formula	space group	theory	result
perovskite calcium manganese oxide (121) surface	Pnma, orthorhombic	r²SCAN+U	H adsorption energy at an anion site -2.13 eV
nickel beryllium germanide Ni4Be3Ge	P4/mmm, tetragonal	r²SCAN+rVV10	bulk modulus B 200 GPa
La2ZnO4	Pnma	r²SCAN+rVV10, with faces that a learned potential relaxed and DFT didn't	5 nm particle formation energy from slabs optimized with a machine learning potential rather than DFT -2.963 eV/atom
strontium calcium titanium oxide Sr2CaTi3O9	P4/mmm, tetragonal	r²SCAN+rVV10	cell volume per atom 11.7 Å^3/atom